First-principles data

Crystal, Case, Functional, Remark, Result
cubic zinc blende AlN with As replacing 2.08% of the anions, fully relaxed Al48N47As supercell, HSE06 on r²SCAN+rVV10 geometries, this method missed its lab check, calculated electronic band gap (counting any defect levels) 3.20 eV
perovskite phase of KNbO3, "film orientation: (111), biaxial strain: -2%, SG: R3m", DD-PBE0 on r²SCAN+rVV10 geometries, not checked against measurements, calculated electronic band gap 3.58 eV
Pca2₁ Hf0.5Zr0.5O2 with 12.5% Ce on the cation sites, "epitaxially strained to the (001) plane of the polar phase at -2% biaxial strain, in its own lowest-energy orientation, single Hf14Zr14Ce4O64 SQS", r2SCAN, not checked against measurements, calculated electronic band gap (counting any defect levels) 2.29 eV
Zn-doped antipolar orthorhombic Pbca Hf0.5Zr0.5O2 with 3.12% Zn on the cation sites and 1.56% charge-compensating O vacancies on the O sites, "epitaxially strained to the (001) plane of the polar phase at -2% biaxial strain, in its own lowest-energy orientation, single Zr16Hf15ZnO63 SQS", HSE06 on r²SCAN+rVV10 geometries, not checked against measurements, calculated electronic band gap (counting any defect levels) 5.32 eV
(100) TiO2/ZrO2 SL (anatase), "2/2 cation-plane stacking, zero stress, P2/c symmetry", HSE06 on r²SCAN+rVV10 geometries, not checked against measurements, calculated electronic band gap 4.35 eV
Y-doped polar orthorhombic ZrO2 (Pca2₁) with Y on 12.5% of cation sites and charge-compensating vacancies on 3.12% of O sites, "(111) epitaxial film, 0% biaxial strain, alloy modeled by one Zr28Y4O62 SQS", LDA, not checked against measurements; a more distorted form of the stress-free polar phase is lower, calculated electronic band gap (counting any defect levels) 3.45 eV
wurtzite GaN with In on 8.33% of the cation sites, "(0001) film at -2% biaxial strain, one quasi-random Ga44In4N48 cell, uniform polarization reversal through the layered hexagonal structure", HSE06 on r²SCAN+rVV10 geometries, -, calculated electronic band gap (at the transition state) 2.97 eV
polar orthorhombic ZrO2 (space group Pca2_1) with 6.25% of the cations replaced by Sc and 3.12% of the anions replaced by H, "zero stress, single Zr30Sc2O62H2 SQS cell, homogeneous polarization switching with polar and spacer layers interchanged", HSE06 on r²SCAN+rVV10 geometries, the band's highest image may be no saddle; another path to the same state is lower, calculated electronic band gap (at the transition state) 5.89 eV
Janus monolayer NbOFCl of NbOI2 type with F on top and Cl on the bottom, relaxed from a polar initial structure, r²SCAN+rVV10, not checked against measurements; another form is lower than the polar one, calculated electronic band gap 0.75 eV
Nd-doped polar orthorhombic HfO2 (Pca2₁) with Nd on 6.25% of cation sites and charge-compensating vacancies on 1.56% of O sites, "Hf30Nd2O63 SQS (one configuration), (001) film strained biaxially by 0%, collective polarization reversal with role reversal of polar and spacer layers", HSE06 on r²SCAN+rVV10 geometries, 4f levels left out, calculated electronic band gap (at the transition state) 4.90 eV
polar orthorhombic (Pca21) ZrO2 with Ba on 3.12% of the cation sites and Ta on 6.25% of the cation sites, "stress-free, one quasi-random Zr29Ta2BaO64 cell, uniform polarization reversal through the tetragonal structure", HSE06 on r²SCAN+rVV10 geometries, -, calculated electronic band gap (at the transition state) 5.25 eV
non-polar orthorhombic (Pbcn) ZrO2 with Se on 6.25% of the anion sites, fully relaxed Zr32O60Se4 supercell, HSE06 on r²SCAN+rVV10 geometries, not checked against measurements, calculated electronic band gap (counting any defect levels) 3.74 eV